Within r2SCAN+rVV10, trigonal VSnS2Se2 (space group P3m1) (remark: doubtful: it includes the strain energy of another functional's geometry) is found to have a formation energy of -0.67 eV/atom.